Calculated properties

Within r²SCAN ΔSCF on r²SCAN+rVV10 geometries, an F atom (in C2F3O2; bonded to C; one of 3 alike) of reacted CF3COOH (split into C2F3O2 (on Si) and H (on O)) on dried amorphous SiO2, with strained, exposed Si and 1.4 free OH per nm² (coverage 0.69 per nm²) (remark: not checked against measurements; one small patch, and a learned potential made the glass; the surface is metastable, as it has a lower form; other products may be lower) is found to have a F 1s XPS chemical shift referenced to the F atom bonded to C in the free CF$_3$COOH molecule of -0.40 eV, a F 1s CLS in the initial-state approximation, relative to F bonded to C in isolated CF$_3$COOH molecules of 0.16 eV and a screening term in ΔE$_B$(F 1s) relative to C-bound F in CF$_3$COOH(g) of -0.56 eV. Within r²SCAN + Boltzmann transport with a constant relaxation time, Mg2Ga5 (I4/mmm) (r2SCAN structure) (remark: this method missed its lab check on Hall coefficients for a constant mean free path; a component's sign depends on the scattering that is assumed) is found to have an ordinary R$_H$ at 295 K (H ∥ a, low-field limit, negative if electron-like) of 5.53 ×10⁻¹⁰ m³/C, a low-field ordinary Hall coefficient R$_H$ at 295 K for B ∥ c of 1.49 ×10⁻¹⁰ m³/C and an ordinary R$_H$ at 295 K (low-field limit, directional average, negative if electron-like) of 4.18 ×10⁻¹⁰ m³/C. A freestanding (11$\bar{2}$0) thin film (t = 0.44 nm) of hexagonal NTa (P$\bar{6}$m2) (3 ML, T = 300 K, I ∥ [0001]) was studied in RPBE on rescaled r²SCAN geometries (remark: not checked against measurements), where its ballistic electrical conductance per unit transverse length equals 5.19 G₀/nm, its ballistic electrical conductance divided by cross-section area equals 0.905 ×10¹⁵ S/m², its ballistic conductance per unit area relative to bulk equals 32.3, its relative conductivity σ/σ$_{bulk}$ (constant-τ approximation, same τ for both) equals 46.0 and its majority-spin fraction of the ballistic conductance equals 55 %. A vacancy of O in α-quartz GeO2 (P3121) (charge +1, spin 1/2, about C1 symmetry, nucleus: O with 2 Ge at 1.74 to 1.76 Å, 1.76 Å from the atom with the most spin) was studied in HSE06 hybrid DFT (remark: this charge is never the stable one), where its ¹⁷O isotropic hyperfine coupling constant equals -80.3 MHz, its ¹⁷O anisotropic hfi parameter (A∥ − a)/2 equals -12.1 MHz, its quadrupolar coupling constant χ of oxygen-17 equals -7.73 MHz, its asymmetry of the EFG tensor equals 0.46, its net spin within the atom's Voronoi cell equals 0.075 electrons and its s-projected spin magnetization within the atom's PAW sphere equals 0.009 electrons. CF adsorbed on the clean NiAl(110) surface (intact molecule, surface coverage 1.08 nm^-2) was studied in vdW-DF2 (remark: at best metastable, as a reacted form is lower in r2SCAN+rVV10), where its shortest C(adsorbate)-Ni(surface) bond length equals 1.97 Å. Within ωB97M-V/SMD//B3LYP-D4, the aqueous oxidation of the Ge-H bond of GeH(GeH3)2-H (a cluster model of germanium) by peracetic acid (3 further explicit waters, etchant at 1 mol/L, one-step oxidation) (remark: this method missed its lab check; B3LYP-D4 and ωB97M-V disagree, so the saddle may be misplaced; probably too high, as this functional overestimates saddles with a long O-O bond; ωB97M-V's barriers for Ge and SiGe are far above those from measured etch rates) is found to have an effective activation Gibbs energy at 25 °C (maximum rise above the lowest preceding minimum, reactants included) of 124.7 kJ mol⁻¹, a log10 of the Eyring rate constant per bond (s⁻¹) at 25 °C and 1 M etchant of -9.1 and a log_10 of the second-order transition-state theory rate constant per bond in M⁻¹ s⁻¹ (25 °C, dilute limit) of -9.1. Within ωB97M-V//r²SCAN+rVV10, ZrCp(NMe2)3 adsorbed on Si(100)-(2×1), with one H on each dimer atom (intact molecule, surface coverage 0.85 nm^-2) (remark: not checked against measurements) is found to have an adsorption energy (negative if bound) of -0.82 eV. the InClBr⁺ + Cl + 2e⁻ channel in electron ionization of gaseous InCl$_2$Br was studied in ωB97M-V//ωB97X-D3(BJ) (remark: not checked against measurements), where its reaction threshold energy from thermochemistry at 0 K equals 11.61 eV. an O vacancy with added H and F near the a-HfO$_2$/a-In$_2$O$_3$ interface (0.6 Å deep in a-In$_2$O$_3$, measured from interface 1) was studied in r2SCAN meta-GGA (remark: one site in one model; not checked against measurements), where its binding energy (positive if bound) relative to a free H atom and a free F atom (charge 0 before and after) equals 7.08 eV. Within HSE06 on r²SCAN geometries, a Zn atom (bonded to 4 O at 1.92 to 2.09 Å) in low-density a-InGaZnO$_4$ (ρ = 5.24 g/cm³) (melt-quench model no. 3, without defects) (remark: such values missed their lab check; a learned potential made the glass) is found to have a ⁶⁷Zn quadrupole coupling C_Q (eQV_zz/h) of -22.0 MHz. Within r²SCAN+rVV10//rev-vdW-DF2, the dissociation of adsorbed CNH into adsorbed CN and H on the Ni/Si-terminated NiSi(111) surface (remark: not checked against measurements) is found to have a ΔE$_{rxn}$ (species adsorbed separately) of -0.05 eV. The reaction SiH2(NEt2)2 → SiH2(NEt2)* + NEt2* (SiH2(NEt2)2 = bis(diethylamino)silane) on bare W(110) (1.13 nm² cell) was studied in r²SCAN+rVV10 (remark: crowded by its periodic images), where its Bader partial charge on the reacting Si atom in the transition-state structure equals 1.61 e and its Bader partial charge on the reacting N atom in the transition-state structure equals -1.19 e.